{"compound": "cyclo[C(CH(CH3)2)CHCH2C(CH3)CHCH] adsorbed on Ru(10-15)", "method": "rev-vdW-DF2", "net Bader charge on the adsorbate [e]": -0.27, "work function change on adsorption (one adsorbate per 1.69 nm²) [eV]": -0.71, "highest harmonic wavenumber of the adsorbate [cm-1]": 3058}
{"compound": "CH3CHCH adsorbed on Al/Ni-terminated NiAl(110)", "method": "rev-vdW-DF2", "net Bader charge on the adsorbate [e]": -0.86, "work function change on adsorption (one adsorbate per 0.94 nm²) [eV]": -0.53, "highest harmonic wavenumber of the adsorbate [cm-1]": 3003}
{"compound": "CCHCCHC* on Rh(111)", "method": "rev-vdW-DF2", "net Bader charge on the adsorbate [e]": -0.81, "work function change on adsorption (one adsorbate per 1.01 nm²) [eV]": -0.43, "highest harmonic wavenumber of the adsorbate [cm-1]": 2998}
{"compound": "Ir(CF3C(O)CC(CF3)O)(CO)2 adsorbed on a (211)-oriented iridium substrate", "method": "rev-vdW-DF2", "remark": "some starts fell apart, so it may be short-lived", "net Bader charge on the adsorbate [e]": -0.84, "work function change on adsorption (one adsorbate per 1.82 nm²) [eV]": 0.39, "highest harmonic wavenumber of the adsorbate [cm-1]": 2019}
{"compound": "adsorbed CH4 on Si(111):Cl with every surface Si site bearing one Cl", "system": "intact molecule, surface coverage 0.87 nm^-2", "method": "r²SCAN+rVV10", "net Bader charge on the adsorbate [e]": 0.00, "vacuum level shift on adsorption [eV]": 0.00}
{"compound": "NMe3 adsorbed on bare β-Mo2N(001)", "system": "intact molecule, surface coverage 0.69 nm^-2", "method": "r²SCAN+rVV10", "remark": "the surface is metastable, as it has a lower form", "net Bader charge on the adsorbate [e]": -0.01, "work function change on adsorption [eV]": -0.64}
{"compound": "adsorbed CCCCC on Ni/Si-terminated NiSi(111)", "method": "rev-vdW-DF2", "remark": "the surface itself rearranges", "net Bader charge on the adsorbate [e]": -4.72, "work function change on adsorption (one adsorbate per 1.16 nm²) [eV]": -0.06, "highest harmonic wavenumber of the adsorbate [cm-1]": 1264}
{"compound": "atomic F adsorbed on bare tetragonal SrTiO3(001), SrO-ended", "system": "coverage of 0.83 × 10¹⁴ cm⁻²", "method": "r²SCAN+rVV10", "remark": "the real surface's reconstruction is left out", "net Bader charge on the adsorbate [e]": -0.83, "vacuum level shift on adsorption [eV]": 0.56, "magnitude of the adsorbate's Hirshfeld spin moment [μB]": 0.07}
{"compound": "SiIOC(CH3)(CHC(CH3)(O)) adsorbed on Si-terminated MnP-type RhSi(011) (axes b < a < c)", "method": "rev-vdW-DF2", "net Bader charge on the adsorbate [e]": -0.83, "work function change on adsorption (one adsorbate per 1.58 nm²) [eV]": -0.20, "highest harmonic wavenumber of the adsorbate [cm-1]": 3065}
{"compound": "HNMe2 adsorbed on aminated monoclinic HfO2(001), with 3.8 bridging NH2 and 3.8 bridging OH per nm²", "system": "intact molecule, surface coverage 0.95 nm^-2", "method": "r²SCAN+rVV10", "remark": "the surface is metastable, as it has a lower form", "net Bader charge on the adsorbate [e]": 0.04, "vacuum level shift on adsorption [eV]": -0.52}
{"compound": "HCl on Si-H- and NH-terminated β-Si3N4(0001) (6.0 and 6.0 per nm², respectively)", "system": "intact molecule, surface coverage 0.67 nm^-2", "method": "r²SCAN+rVV10", "net Bader charge on the adsorbate [e]": -0.09, "vacuum level shift on adsorption [eV]": 0.52}
{"compound": "SiIN(CH3)2 adsorbed on Si/Ti-terminated C54-TiSi2(131) (axes a < b < c)", "method": "rev-vdW-DF2", "remark": "a bond is so stretched that an adsorbate may be little more than its pieces; some starts fell apart, so it may be short-lived", "net Bader charge on the adsorbate [e]": -0.69, "work function change on adsorption (one adsorbate per 1.11 nm²) [eV]": -0.17, "highest harmonic wavenumber of the adsorbate [cm-1]": 3022}
{"compound": "Si2Cl6 adsorbed on bare TiN(111), ending in Ti", "system": "coverage 1.08 per nm², intact", "method": "r²SCAN+rVV10", "remark": "the slab's magnetism is unchecked; the slab's magnetism is probably much exaggerated; at best metastable, as a reacted form is lower in r2SCAN+rVV10", "net Bader charge on the adsorbate [e]": -0.42, "work function change on adsorption [eV]": -0.96, "magnitude of the adsorbate's Hirshfeld spin moment [μB]": 0.38}
{"compound": "Zn(C2H5)2 adsorbed on F-precovered Mo(110) with 10.7 F atoms per nm²", "system": "periodic surface cell of 1.12 square nanometres", "method": "rev-vdW-DF2", "remark": "the layer rearranges into a higher form than its reference, and a lower one may exist; an adsorbed state may be short-lived; the layer has a lower arrangement that the search missed", "net Bader charge on the adsorbate [e]": -0.03, "work function change on adsorption [eV]": -0.44, "highest harmonic wavenumber of the adsorbate [cm-1]": 3035}
{"compound": "ZnMe2 adsorbed on bare Ge(100), with buckled dimers (p(2×2))", "system": "intact molecule, surface coverage 0.78 nm^-2", "method": "r²SCAN+rVV10", "remark": "at best metastable, as a reacted form is lower in r2SCAN+rVV10", "net Bader charge on the adsorbate [e]": 0.00, "vacuum level shift on adsorption [eV]": -0.23}
{"compound": "atomic O adsorbed on amorphous SiO2 with 4.1 Si-CH3 per nm²", "system": "coverage 0.69 per nm²", "method": "r²SCAN+rVV10", "remark": "one small patch, and a learned potential made the glass; at best metastable, as a reacted form is lower in r2SCAN+rVV10; a bond of the surface opens", "net Bader charge on the adsorbate [e]": -0.86, "vacuum level shift on adsorption [eV]": 0.09, "magnitude of the adsorbate's Hirshfeld spin moment [μB]": 0.00}